Computed values

[HSE06] Zr2VC3 in I4/mmm: electronic density of states near the Fermi level (within about 0.2 eV) = 0.285 states/eV per atom
[LDA] MgCuIn in I4mm: electronic density of states near the Fermi level (within about 0.2 eV) = 0.275 states/eV per atom
[rev-vdW-DF2] hexagonal NbAuAl in #187, at the lattice parameters of HfAuAl: electronic density of states near the Fermi level (within about 0.2 eV) = 0.617 states/eV per atom, Fermi-surface average of vF = 2.562 10⁵ m/s
[WC] AlB2-type NbB2, shear strain of +1.2% between the [11-20] and [0001] directions: electronic density of states near the Fermi level (within about 0.2 eV) = 0.345 states/eV per atom, Fermi-surface average of vF = 8.148 10⁵ m/s
[HISS+SOC] hexagonal Zr2PtPdAl2 in #187, at the lattice parameters of Zr2PtPdGa2: electronic density of states near the Fermi level (within about 0.2 eV) = 0.533 states/eV per atom
[HSE06] orthorhombic Ta3Mo5 in #38: electronic density of states near the Fermi level (within about 0.2 eV) = 0.463 states/eV per atom
[r²SCAN] tetragonal V2Co3 in #139: electronic density of states near the Fermi level (within about 0.2 eV) = 0.820 states/eV per atom, spin polarization near the Fermi level = -9.41 %, maximum spin magnetic moment on a single atom = 1.653 μ_B
[optB86b-vdW] cubic MgZrAuAg in #216: electronic density of states near the Fermi level (within about 0.2 eV) = 0.466 states/eV per atom, Fermi-surface average of vF = 4.846 10⁵ m/s
[SCAN] monoclinic AgAl7 in #10: electronic density of states near the Fermi level (within about 0.2 eV) = 0.362 states/eV per atom
[LDA] cubic TiCoNiAl in #216: electronic density of states near the Fermi level (within about 0.2 eV) = 0.931 states/eV per atom, Fermi-surface average of vF = 2.690 10⁵ m/s, maximum spin magnetic moment on a single atom = 0.000 μ_B
[SCAN] A15 Cr3Ge, (111) in-plane biaxial strain of -4.5%: electronic density of states near the Fermi level (within about 0.2 eV) = 0.711 states/eV per atom
[mBEEF] Ta3AsP2 in P-6m2: electronic density of states near the Fermi level (within about 0.2 eV) = 0.156 states/eV per atom
[LDA] ScTiCu4GaAl in P4/mmm: electronic density of states near the Fermi level (within about 0.2 eV) = 0.294 states/eV per atom
[rev-vdW-DF2] monoclinic Ag6In in #12, at the lattice parameters of Ag6Al: electronic density of states near the Fermi level (within about 0.2 eV) = 0.275 states/eV per atom
[SCAN] orthorhombic WPt3 in #47: electronic density of states near the Fermi level (within about 0.2 eV) = 0.600 states/eV per atom, Fermi-surface average of vF = 6.138 10⁵ m/s
[r²SCAN] orthorhombic InGa2NAs2 in #44: electronic density of states near the Fermi level (within about 0.2 eV) = 0.045 states/eV per atom
[HSE06] orthorhombic SrYAl2 in #38, at the lattice parameters of SrCaAl2: electronic density of states near the Fermi level (within about 0.2 eV) = 0.569 states/eV per atom, Fermi-surface average of vF = 4.204 10⁵ m/s
[TM] tetragonal CuO in #131: electronic density of states near the Fermi level (within about 0.2 eV) = 0.561 states/eV per atom, Fermi-surface average of vF = 2.960 10⁵ m/s
[MS-B86bl] RhZnCu4 in F-43m: electronic density of states near the Fermi level (within about 0.2 eV) = 0.454 states/eV per atom
[LDA] CaGa2Si2 in P63/mmc, on the lattice of CaAl2Si2 (remark: doubtful): electronic density of states near the Fermi level (within about 0.2 eV) = 0.251 states/eV per atom
[r²SCAN] NiAs-type PtSn in P63/mmc, +1.5% biaxial strain in the (0001) plane: electronic density of states near the Fermi level (within about 0.2 eV) = 0.356 states/eV per atom, Fermi-surface average of vF = 10.25 10⁵ m/s, E_strained − E_unstrained = 7.641 meV atom⁻¹, mean in-plane normal stress in the tension-positive convention = 3.779 GPa
[LDA] cubic NbVMo2 in #225: electronic density of states near the Fermi level (within about 0.2 eV) = 0.651 states/eV per atom, Fermi-surface average of vF = 7.022 10⁵ m/s, G_Hill = 86.65 GPa, polycrystalline Young's modulus (Hill) = 232.6 GPa, C11 = 419.2 GPa, C12 = 158.1 GPa
[AM05] rhombohedral MgScS2 in #166: electronic density of states near the Fermi level (within about 0.2 eV) = 0.417 states/eV per atom, Fermi-surface average of vF = 4.675 10⁵ m/s
[r²SCAN] tetragonal MgMoNi2C in #123: electronic density of states near the Fermi level (within about 0.2 eV) = 0.628 states/eV per atom, spin polarization near the Fermi level = -66.80 %, G_Hill = 89.48 GPa, polycrystalline Young's modulus (Hill) = 231.7 GPa, C11 = 307.5 GPa, C12 = 133.1 GPa